Calculated properties

| Formula | Symmetry | Theory | Remark | Sr3PbO–Ca3PbO mixing energy (Pm-3m endmembers as reference) [meV per atom] |
|---|---|---|---|---|
| tetragonal PbCaSr2O | P4/mmm | PBE+D3(BJ) | doubtful: the cell and its end members may not have kept one structure | 20.97 |